Task: estimate the LAK on r²SCAN geometries result for a Ga atom (neighbours O at 1.82, 1.84, 1.84 and 1.85 Å; nearest metal Ga at 2.80 Å; 4.08 Å from the defect) at an O vacancy (charge +1; the missing O was bonded to 3 Ga and 1 Zn; nearest metals Ga at 1.6 Å, Zn at 2.2 Å, Ga at 2.5 Å, Ga at 2.5 Å and Ga at 3.2 Å) in amorphous gallium-zinc oxide (5:1 Ga:Zn) (remark: a learned potential made the glass; this form is never the stable one in HSE06).
Answer: s contribution to the local spin moment in the PAW sphere 0.007 electrons, p contribution to the atom's net spin in its projector augmented-wave (PAW) sphere 0.007 electrons and atomic d spin population ρd within the PAW radius 0.000 electrons

Task: estimate the r2SCAN meta-GGA result for a Zn atom (neighbours O at 1.97, 2.00, 2.02, 2.08 and 2.27 Å; nearest metal Ga at 2.77 Å; 2.77 Å from the defect) at interstitial H (charge 0; as H on metal; nearest metals Zn at 1.8 Å, Zn at 1.8 Å, Zn at 2.8 Å, Ga at 3.1 Å and Ga at 3.1 Å) in low-density a-InGaZnO4 (ρ = 5.53 g/cm³) (remark: a learned potential made the glass; the structure isn't a minimum in HSE06; this form is never the stable one in HSE06).
Answer: s contribution to the local spin moment in the PAW sphere -0.002 electrons, p contribution to the atom's net spin in its projector augmented-wave (PAW) sphere -0.002 electrons and atomic d spin population ρd within the PAW radius 0.003 electrons

Q: What does r2SCAN meta-GGA give for an In atom (neighbours O at 2.09, 2.09, 2.16, 2.24, 2.24 and 2.29 Å; nearest metal Ga at 3.02 Å; 4.97 Å from the defect) at an O vacancy holding one H (charge 0; as H on metal; the missing O was bonded to 1 Ga and 2 Zn; nearest metals Ga at 1.7 Å, Zn at 1.8 Å, Zn at 2.2 Å, Zn at 2.6 Å and Ga at 3.2 Å) in amorphous mixed oxide of indium, gallium and zinc in the atomic proportions 1:3:6 (remark: a learned potential made the glass; this form is never the stable one in HSE06)?
A: The s contribution to the local spin moment in the PAW sphere is 0.003 electrons, the p contribution to the atom's net spin in its projector augmented-wave (PAW) sphere is 0.002 electrons and the atomic d spin population ρd within the PAW radius is 0.001 electrons.

Q: What does r2SCAN meta-GGA give for an H atom (neighbours Ga at 1.75 Å (which has 4 O); nearest O at 2.03 and 2.21 Å) at interstitial H (charge 0; as H on metal; nearest metals Ga at 1.8 Å, Ga at 2.2 Å, Ga at 2.6 Å, Ga at 2.8 Å and Ga at 3.4 Å) in amorphous Ga2O3 (remark: a learned potential made the glass; this form is never the stable one in HSE06)?
A: The s contribution to the local spin moment in the PAW sphere is 0.242 electrons.